1. Y2SiO5 [P21/c], (100) surface, ending in O over YO, from the bulk band edges: DFT (r2SCAN) ionization potential 6.17 eV
2. Ca2Al(SO4)2ClF2·4H2O [I4/m], (100) surface, ending in O over O2H2, from the bulk band edges: hybrid DFT (HSE06) ionization potential 8.56 eV
3. MgAlO(PO4) [#14], (110) face, top layer O, then O, O and P, from the bulk band edges: hybrid DFT (HSE06) ionization potential 11.10 eV
4. neodymium palladium oxide (Nd4PdO7) [#2], (3-10) face, top layer O, then O, Nd3Pd2O5 (out of Nd6Pd2O10), Nd, O and O, from the bulk band edges: hybrid DFT (HSE06) (remark: 4f levels left out) ionization potential 5.36 eV
5. ZnB2O4 [C2/c], (100) surface, ending in B over 2 O, from the bulk band edges: hybrid DFT (HSE06) ionization potential 7.92 eV
6. Ag2CO3(11-1) surface [#11], top layer AgO, then C, from the bulk band edges: DFT (r2SCAN) ionization potential 5.26 eV
7. silver gold sulfide (AgAuS4) [#13], (010) face, top layer Ag, then 2 S, from the bulk band edges: hybrid DFT (HSE06) ionization potential 5.26 eV
8. Li16Ta2ON8 [R-3], (10-14) surface, ending in Li2N over Li, from the bulk band edges: hybrid DFT (HSE06) ionization potential 4.45 eV
9. SrBiTaO6 [P-31c], (10-12) surface, ending in 2 O over O, from the bulk band edges: hybrid DFT (HSE06) ionization potential 8.33 eV
10. potassium tantalum sulfide (K3Ta2S11) [#15], (100) face, top layer K, then S and S, from the bulk band edges: r2SCAN+rVV10 ionization potential 4.70 eV
11. LiCa2InGe2 [Pnma], (001) surface, ending in LiCaGe over In, from the bulk band edges: hybrid DFT (HSE06) ionization potential 3.00 eV
12. Sr3Te2Se(10-11) surface [#164], top layer a half-occupied layer of Se, then Sr, from the bulk band edges: hybrid DFT (HSE06) ionization potential 5.13 eV
13. Ca3Al3SbSi2O14(10-10) surface [#150], top layer O, then Ca, from the bulk band edges: hybrid DFT (HSE06) ionization potential 8.86 eV
14. barium hafnium oxide (Ba4HfO6) [#167], (11-20) face, top layer 2 Ba, then 2 O, from the bulk band edges: hybrid DFT (HSE06) ionization potential 4.16 eV
15. Hf2ZrN4 [Cmcm], (130) surface, ending in N over Zr, from the bulk band edges: DFT (r2SCAN) ionization potential 4.09 eV
16. PNF2(100) surface [#36], top layer F, then PN, from the bulk band edges: hybrid DFT (HSE06) ionization potential 8.56 eV